Simulation summary

- Cs<sub>2</sub>TeCl<sub>4</sub>Br<sub>2</sub> (I4/mmm, no. 139), V<sub>Cs</sub><sup>0</sup> defect, 36-atom cell: r2SCAN mean outward relaxation of the nearest neighbours around the defect 0.051 Å, maximum host-atom displacement 0.087 Å
- W3MoS3Se5 (P3m1), neutral Se vacancy (site 5 of 5), 36-atom cell, from the pure elements: r2SCAN+D3(BJ) formation enthalpy 2.98 eV